{"compound": "amorphous SiO2 surface bearing 4.1 OH groups per nm²", "system": "GaCl3 adsorbed, 1.45 nm² surface unit cell", "method": "ωB97M-V//r²SCAN+rVV10", "remark": "not checked against measurements; one patch of a glass that a learned potential made; the slab has a lower form", "energy change on adsorption of the intact molecule (negative if bound) [eV]": -1.32}